Computed values

Y4Ni3Pd (Pm) | r²SCAN | mean Y Bader volume: 16.8 Å³ | mean Ni Bader volume: 23.5 Å³ | mean Pd Bader volume: 27.5 Å³
LiIn2CrCl6 (Fm-3m) | r2SCAN+U | mean Li Bader volume: 3.7 Å³ | mean In Bader volume: 29.0 Å³ | mean Cr Bader volume: 9.0 Å³ | mean Cl Bader volume: 27.6 Å³
CaLaMg2Co (P4/mmm) | r²SCAN | mean Ca Bader volume: 20.8 Å³ | mean La Bader volume: 29.6 Å³ | mean Mg Bader volume: 19.3 Å³ | mean Co Bader volume: 47.6 Å³
Sc3Hf2N4 (C2/m) | r²SCAN | mean Sc Bader volume: 9.4 Å³ | mean Hf Bader volume: 16.6 Å³ | mean N Bader volume: 13.5 Å³
La2AgZn2 (C2/m) | r²SCAN | mean La Bader volume: 26.3 Å³ | mean Ag Bader volume: 25.0 Å³ | mean Zn Bader volume: 23.6 Å³
Fe2Rh9Zn (P4/mmm) | r²SCAN | mean Fe Bader volume: 9.8 Å³ | mean Rh Bader volume: 14.7 Å³ | mean Zn Bader volume: 10.3 Å³
YZr2Zn (P4mm) | r²SCAN | mean Y Bader volume: 19.4 Å³ | mean Zr Bader volume: 24.1 Å³ | mean Zn Bader volume: 24.1 Å³
ScCo3B2 (P6/mmm) | r²SCAN | mean Sc Bader volume: 10.1 Å³ | mean Co Bader volume: 11.4 Å³ | mean B Bader volume: 8.1 Å³
CuZnGa (Pnma) | r²SCAN | mean Cu Bader volume: 13.3 Å³ | mean Zn Bader volume: 14.9 Å³ | mean Ga Bader volume: 16.6 Å³
YInBr4 (C2/m) | r2SCAN+rVV10 | mean Y Bader volume: 14.8 Å³ | mean In Bader volume: 32.1 Å³ | mean Br Bader volume: 38.8 Å³
Mg6Zn2Al (Immm) | r²SCAN | mean Mg Bader volume: 9.0 Å³ | mean Zn Bader volume: 38.2 Å³ | mean Al Bader volume: 50.0 Å³
Mn3Al4Si2 (C2) | r²SCAN | mean Mn Bader volume: 16.2 Å³ | mean Al Bader volume: 8.2 Å³ | mean Si Bader volume: 17.5 Å³
Ag5Cl2F3 (C2/m) | r²SCAN | mean Ag Bader volume: 18.0 Å³ | mean Cl Bader volume: 22.5 Å³ | mean F Bader volume: 12.4 Å³
ordered ZnTe0.25Se0.75 (R3m) | r2SCAN+rVV10 | mean Zn Bader volume: 15.1 Å³ | mean Te Bader volume: 36.4 Å³ | mean Se Bader volume: 31.2 Å³
BaNi2P4 (Fddd) | r²SCAN | mean Ba Bader volume: 23.3 Å³ | mean Ni Bader volume: 13.0 Å³ | mean P Bader volume: 18.1 Å³
YAg2SbSe4 (P2/m) | r²SCAN | mean Ag Bader volume: 19.9 Å³ | mean Y Bader volume: 15.3 Å³ | mean Sb Bader volume: 22.1 Å³ | mean Se Bader volume: 28.8 Å³
RbLiPbF6 (P-31c) | r²SCAN | mean Rb Bader volume: 27.2 Å³ | mean Li Bader volume: 3.0 Å³ | mean Pb Bader volume: 13.2 Å³ | mean F Bader volume: 17.1 Å³
Ca2FeRhSn4 (Amm2) | r²SCAN | mean Ca Bader volume: 14.3 Å³ | mean Fe Bader volume: 17.6 Å³ | mean Rh Bader volume: 23.1 Å³ | mean Sn Bader volume: 27.6 Å³
Pt3CuAs8 (R-3) | r²SCAN | mean Pt Bader volume: 19.4 Å³ | mean Cu Bader volume: 12.6 Å³ | mean As Bader volume: 18.2 Å³
SrPb5Br12 (C2/m) | r2SCAN+rVV10 | mean Sr Bader volume: 19.5 Å³ | mean Pb Bader volume: 25.5 Å³ | mean Br Bader volume: 40.1 Å³
NiRh3Ga4 (Fmmm) | r²SCAN | mean Ni Bader volume: 12.2 Å³ | mean Rh Bader volume: 16.3 Å³ | mean Ga Bader volume: 11.2 Å³
Rb3PbNp3Se8 (R-3m) | r2SCAN+rVV10 | mean Rb Bader volume: 29.5 Å³ | mean Pb Bader volume: 25.6 Å³ | mean Np Bader volume: 21.3 Å³ | mean Se Bader volume: 38.5 Å³
CaLa3Mg2 (P4/mmm) | r²SCAN | mean Ca Bader volume: 23.0 Å³ | mean La Bader volume: 38.9 Å³ | mean Mg Bader volume: 31.7 Å³
Ba5Au2Sn (I4/mcm) | r²SCAN | mean Ba Bader volume: 34.3 Å³ | mean Au Bader volume: 40.6 Å³ | mean Sn Bader volume: 61.7 Å³
D0a NbPt3 | r²SCAN | mean Nb Bader volume: 11.7 Å³ | mean Pt Bader volume: 17.0 Å³
FrAs4O6I (P6/mmm) | r2SCAN+rVV10 | mean Fr Bader volume: 39.7 Å³ | mean As Bader volume: 15.7 Å³ | mean O Bader volume: 15.4 Å³ | mean I Bader volume: 42.7 Å³
C6H16N6NiS2 (P-1) | r2SCAN+rVV10 | mean Ni Bader volume: 15.0 Å³ | mean C Bader volume: 7.9 Å³ | mean N Bader volume: 12.8 Å³ | mean H Bader volume: 5.5 Å³ | mean S Bader volume: 27.4 Å³
LaTeCl (P4/nmm) | r2SCAN+rVV10 | mean La Bader volume: 21.6 Å³ | mean Te Bader volume: 39.9 Å³ | mean Cl Bader volume: 23.6 Å³
C26H6F4N4S4 (P-1) | r2SCAN+rVV10 | mean C Bader volume: 9.4 Å³ | mean H Bader volume: 6.5 Å³ | mean N Bader volume: 22.1 Å³ | mean S Bader volume: 24.8 Å³ | mean F Bader volume: 14.4 Å³
Ba2Ge2Si (C2/m) | r²SCAN | mean Ba Bader volume: 29.6 Å³ | mean Ge Bader volume: 32.4 Å³ | mean Si Bader volume: 25.9 Å³
Li2AgCuBr4 (Pmn21) | r2SCAN+rVV10 | mean Li Bader volume: 3.8 Å³ | mean Ag Bader volume: 24.3 Å³ | mean Cu Bader volume: 15.9 Å³ | mean Br Bader volume: 38.0 Å³
SrAg4Sn2 (P42/mnm) | r²SCAN | mean Sr Bader volume: 20.0 Å³ | mean Ag Bader volume: 21.2 Å³ | mean Sn Bader volume: 27.4 Å³